| crystal | symmetry | case | method | remark | highest Γ-point phonon frequency [cm-1] |
|---|---|---|---|---|---|
| MgNbCo2 | P4/mmm, no. 123 | - | AM05 | without LO-TO splitting | 318 |
| Al7P3As3Sb | R3m, no. 160 | - | r²SCAN | without LO-TO splitting | 464 |
| CaVZnF6 | P312 | +3.6% biaxial strain in the (0001) plane, other dimensions held | MACE-MPA-0 (machine-learned potential) | without LO-TO splitting | 383 |
| TaRuNiCu | Pmmm, no. 47 | -1.6% biaxial strain in the (001) plane | r²SCAN | without LO-TO splitting | 263 |